DFT results

formula & symmetry & theory & remark & formation energy [eV per atom] & observed \\
\hline
ScCu5 & F-43m & vdW-DF3-opt2 & - & -0.2 & - \\
Mg$_{2}$ZnN$_{2}$ & C2/m & LDA & doubtful: it includes the strain energy of another functional's geometry & -0.6 & - \\
Zn2Si2Bi3Sb & C2 & r2SCAN & - & 0.1 & - \\
CuAl3 & Pm-3n & HSE06 & doubtful: it includes the strain energy of another functional's geometry & 0.0 & - \\
RuIr$_{2}$Zn$_{6}$Pd$_{3}$ & Cmmm & r2SCAN & - & -0.4 & - \\
BaMgAg$_{2}$In & I$\bar{4}$m2 & PBEsol & - & -0.3 & - \\
Heusler ScNi$_{2}$In & - & TM & - & -0.5 & - \\
AuCu4InSn2 & Pmm2 & HSE06 & doubtful: it relaxed to a cell whose proportions differ from the given one's by over 8% & 0.1 & - \\
CdAl2O4 & P-42m & r2SCAN & - & -2.6 & CdAl2O4 (phase not stated): formation enthalpy = -458.8 kcal/mol, or -2.842 eV/atom (298 K) \\
SnPtS2Te2 & P2/m & r2SCAN+rVV10+SOC & - & -0.4 & - \\
Mg$_{6}$Pd$_{2}$Zn & P$\bar{3}$m1 & PBEsol & - & -0.3 & - \\
HfZrTi$_{2}$Si$_{4}$ & Pm & mBEEF & - & -0.8 & - \\